NiAl12 (Im-3, no. 204), (0 0 1) face, 7.5 Å slab; r2SCAN+rVV10; γ_surf: 1.15 J m⁻²
Co3Ga2Ge (Cmmm, no. 65), neutral missing Ge atom (V_{Ge}), 24-atom simulation cell; r²SCAN (remark: doubtful: the cell isn't fully relaxed); D(E) averaged from about 0.4 eV below to about 0.4 eV above EF: 0.502 states/eV per atom; spin polarization ratio near the Fermi energy: 20.31 %; net spin magnetisation per cell: 4.392 μ_B; maximum local spin moment: 0.676 μ_B